First-principles data

[rev-vdW-DF2] ReVS₃Se (space group P3m1, #156): electronic density of states near the Fermi level (within about 0.2 eV) = 0.822 states/eV per atom, spin polarization near the Fermi level = -6.27 %, maximum atom-resolved spin moment = 0.438 Bohr magnetons
[PBE] ordered Sn₀.₅Si₀.₁₂₅Ge₀.₃₇₅ (space group P3m1, #156): electronic density of states near the Fermi level (within about 0.2 eV) = 0.035 states/eV per atom
[LDA] Hf2N (space group P42/mnm): electronic density of states near the Fermi level (within about 0.2 eV) = 0.418 states/eV per atom
[PBE+D3] AlZn (space group R-3m, #166), biaxial ε∥ = +1%, (0001) plane: electronic density of states near the Fermi level (within about 0.2 eV) = 0.300 states/eV per atom, mean carrier speed at the Fermi energy = 14.58 10⁵ m/s, strain energy per atom = 2.393 meV per atom, mean in-plane normal stress in the tension-positive convention = 1.360 GPa